First-principles data

Within r2SCAN meta-GGA, ScHf₂PtGeSi in Cmcm, orthorhombic is found to have a ρ_calc of 10.44 g cm⁻³, a cohesive energy (E_coh) of 6.12 eV per atom and a Fermi-level density of states of 0.583 per eV per atom.
Within r2SCAN meta-GGA, CsTi₂TaS₆ in P6₃/mcm, hexagonal is found to have a ρ_calc of 3.76 g cm⁻³, an energy above the convex hull of competing phases of 24 meV/atom, a cohesive energy (E_coh) of 5.11 eV per atom and a Fermi-level density of states of 0.45 per eV per atom.
Gd₇TiV₇SiO₃₂ in Fmm2, orthorhombic was studied in HSE06 hybrid DFT, where its ρ_calc equals 5.33 g cm⁻³ and its energy above the convex hull of competing phases equals 46 meV/atom.
Within r2SCAN+rVV10, ReIrPt in Pnma, orthorhombic is found to have a ρ_calc of 21.81 g cm⁻³, an energy above the convex hull of competing phases of 137 meV/atom, a cohesive energy (E_coh) of 7.32 eV per atom and a Fermi-level density of states of 0.89 per eV per atom.
Within r2SCAN+rVV10, EuAg₇GaSn₃Te₄Se₈ in P1, triclinic is found to have a ρ_calc of 6.00 g cm⁻³, an energy above the convex hull of competing phases of 92 meV/atom and a cohesive energy (E_coh) of 3.28 eV per atom.
Within r2SCAN+rVV10, CsAsSeS₅ in Pnma, orthorhombic is found to have a ρ_calc of 3.18 g cm⁻³, an energy above the convex hull of competing phases of 40 meV/atom and a cohesive energy (E_coh) of 3.12 eV per atom.
Rb₃LiHf₁₁Te₂₄ in P-1, triclinic was studied in r2SCAN+rVV10, where its ρ_calc equals 6.61 g cm⁻³ and its cohesive energy (E_coh) equals 4.54 eV per atom.
ScHf₂Ti₆N₉ in R-3m, rhombohedral was studied in r2SCAN meta-GGA, where its ρ_calc equals 7.42 g cm⁻³, its energy above the convex hull of competing phases equals 42 meV/atom, its cohesive energy (E_coh) equals 6.82 eV per atom and its Fermi-level density of states equals 0.42 per eV per atom.